Simulation summary

molybdenum disulfide, free-standing 2D crystal, two layers, parallel, S over S
functional: PBE+D3(BJ)
valence band maximum below the vacuum level: 5.70 eV

Sb$_{3}$AlP$_{4}$ (Pmm2, #25)
functional: MACE-MPA-0 (machine-learned potential)
K$_{0}$: 44 GPa

Be2YNbSiGe (P-3m1), 2 + 2 superlattice
functional: optB88-vdW
density of states within about 0.4 eV of the Fermi energy: 0.248 states/eV per atom

rutile titanium dioxide
functional: DFT-PBE
elastic stiffness coefficient c$_{44}$: 114.6 GPa
ν$_{H}$: 0.279
polycrystalline longitudinal sound velocity: 9.260 km s⁻¹
polycrystalline transverse sound velocity: 5.124 km s⁻¹
Debye temperature derived from elastic moduli: 771.4 K
expt.: C44 = 120 GPa (rutile, single crystal), Poisson's ratio = 0.28 (rutile), longitudinal speed of sound = 9.21 km/s (rutile, isotropic polycrystalline average), transverse speed of sound = 5.138 km/s (rutile, single crystal, 298 K, Hill average from single-crystal constants, ultrasonic pulse), Debye temperature = 758 K (rutile, single crystal, calorimetric, low-temperature limit, helium range)

Nb$_{2}$HfCN$_{2}$ (I4/mmm, #139)
functional: rSCAN
computed band-gap energy: 0.00 eV

AlB2P2As (I-4m2)
functional: DFT-PBEsol
formation energy: -0.17 eV atom⁻¹

Hf$_{2}$C (P4$_{2}$/mnm, #136)
functional: PW91
computed band-gap energy: 0.00 eV

FeCo$_{2}$BSn (P4/mmm, #123)
functional: DFT (LDA)
remark: doubtful
formation energy: -0.15 eV atom⁻¹

BiSbSe2Te, sheet, two layers, turned 180°, Se over Se
functional: PBE0@PBE
remark: doubtful
electron affinity χ: 4.17 eV

Sr2BiTaO6 (Amm2)
functional: DFT-PBEsol
cell volume per atom: 23.0 Å^3/atom

SnGeS$_{2}$ (Cm, #8)
functional: DFT (LDA)
computed band-gap energy: 0.27 eV

HfZrN (P$\bar{4}$2$_{1}$m, #113), 2 + 2 superlattice
functional: DFT-PBEsol
density of states within about 0.4 eV of the Fermi energy: 0.458 states/eV per atom